First-principles data

* HfAgZnIn (space group P4mm): HSE06 E_f -0.14 eV per atom
* Ga3AlNSb3 (space group Cm): HSE06 calculated Eg 0.00 eV
* LaHfCu2 (space group P4/mmm): r²SCAN ρλ perpendicular to the c-axis 9.028 10⁻¹⁶ Ω m², ρλ along the c-axis 13.31 10⁻¹⁶ Ω m²
* MoFe2ScN (space group P4/mmm): r2SCAN+SOC (remark: not the ground state) density of states within about 0.2 eV of the Fermi energy 0.522 states/eV per atom, largest local magnetic moment (spin contribution) 2.398 Bohr magnetons, maximum absolute m_orb over all atomic sites 0.065 Bohr magnetons
* HfNbFe (space group Imma): AM05 (remark: doubtful: it includes the strain energy of another functional's geometry) E_f -0.17 eV per atom
* VS2 (space group R-3m), on the lattice of TaS2: PBEsol+DMFT largest screened d-shell local moment in the paramagnetic phase 0.692 Bohr magnetons, maximum short-time (τ = 0) d-shell moment 1.881 Bohr magnetons, ratio of the quasiparticle effective mass to the band mass 1.655
* Mg3PdGa2Al3 (space group P-62m): PBEsol B0 75 GPa
* LaNiZnSi (space group R3m), on the lattice of LaNiZnAl: HSE12+SOC calculated Eg 0.00 eV
* Ta2CrRh9 (space group P-3m1): PBEsol E_f -0.42 eV per atom
* AgCuIn2Te4 (space group I-4): HSE06 calculated smallest valence-to-conduction band gap at the same k-point 0.932 eV
* MgZnSeTe (space group Cc): PET-OMAD-S (machine-learned potential) E_f -0.76 eV per atom
* Ba2Cu (space group Amm2): r²SCAN E_f 0.09 eV per atom